Q: What does a mean-field microkinetic model on optB88-vdW//rev-vdW-DF2 (worse than guessing on published processes) give for thermal atomic layer deposition of iridium on Ir(211) with Ir(MeCp)(cod) as precursor and O2 as co-reactant (doses: 10 Pa for 2 s then 100 Pa for 10 s, with 5 s purges, cod: 1,5-cyclooctadiene) (remark: this model missed its lab check; every site acts as a step edge in the model; the precursor already loosens a ligand as it lands; the model has no sink for the precursor's carbon, so any that stays limits growth; etching; that may be false, as this functional puts deposition too far uphill; the outcome rests on a by-product's vapour pressure, which is very unsure; etching may be this functional's error)?
A: The net number of Ir atoms deposited per unit area per cycle at 400 °C is -0.60 atoms/nm².

Task: estimate the a mean-field microkinetic model on rev-vdW-DF2 (worse than guessing on published processes) result for thermal ALD of IrSi on Si-terminated IrSi(011) (axes b < a < c) from IrF6, then Si2Cl6, then H2 (doses: 10 Pa for 2 s then 100 Pa for 10 s then 100 Pa for 10 s, with 5 s purges) (remark: this model missed its lab check; saturation is unsure, as dense layers rebuild the surface; self-limited growth, off the film's composition).
Answer: net number of Ir atoms deposited per unit area per cycle at 200 °C 0.98 atoms/nm², net number of Si atoms deposited per unit area per cycle at 200 °C 0.00 atoms/nm², net number of Ir atoms deposited per unit area per cycle at 300 °C 1.3 atoms/nm², net number of Si atoms deposited per unit area per cycle at 300 °C 0.00 atoms/nm², net number of Ir atoms deposited per unit area per cycle at 400 °C 1.4 atoms/nm² and net number of Si atoms deposited per unit area per cycle at 400 °C 0.00 atoms/nm²